Within an optimally tuned hybrid (PBE-based), GaAl2P3 (Cc) is found to have an optimally tuned short-range exact-exchange fraction of 26.5 % and a second central moment of the Wannier function used in the tuning procedure of 2.78 Å².